Calculated properties

Task: estimate the revPBE+D3(BJ) result for a two-dimensional structure of GaS (uniaxial ΔL/L_0 = +0.8% along the in-plane direction orthogonal to a shortest lattice vector).
Answer: lowest q = 0 optical phonon frequency ν_opt (minus sign if imaginary) 66.31 cm^-1

Q: What does PBE+D4 give for rhombohedral MgI₂ (space group R3̄m, No. 166) (-2.4% isotropic strain within the (0001) plane)?
A: The lowest q = 0 optical phonon frequency ν_opt (minus sign if imaginary) is 66.22 cm^-1.

Task: estimate the GGA-PBEsol result for Ga2AlN3 (space group P3m1) (+1.5% biaxial strain in the (0001) plane).
Answer: lowest q = 0 optical phonon frequency ν_opt (minus sign if imaginary) 124.7 cm^-1

Q: What does PET-MAD-S 1.6 (machine-learned potential) give for MoSi2-type CuHf₂ (space group I4/mmm, No. 139) ([001] axis strained by +2.4%, remaining dimensions unchanged)?
A: The lowest q = 0 optical phonon frequency ν_opt (minus sign if imaginary) is 120.6 cm^-1.

Q: What does GGA-PBE give for chalcopyrite MgSiN₂ (+2.25% (001) biaxial strain, out-of-plane dimension fixed)?
A: The lowest q = 0 optical phonon frequency ν_opt (minus sign if imaginary) is 263.6 cm^-1 and the ε_∞ (isotropic average) is 4.545.

Task: estimate the DFT-LDA result for TlInI2 (space group P4/mmm).
Answer: lowest q = 0 optical phonon frequency ν_opt (minus sign if imaginary) 28.31 cm^-1

Q: What does SevenNet-0+D3(BJ) (machine-learned potential) give for trigonal ordered Ga₀.₇₅Al₀.₂₅As (space group P3m1, No. 156) ([0001] axis strained uniaxially by +1.2%)?
A: The lowest q = 0 optical phonon frequency ν_opt (minus sign if imaginary) is 47.92 cm^-1.

Task: estimate the GFN1-xTB (tight binding) result for a two-dimensional structure of ZrS₂ (biaxial strain ε_∥ = +2%).
Answer: lowest q = 0 optical phonon frequency ν_opt (minus sign if imaginary) 146.6 cm^-1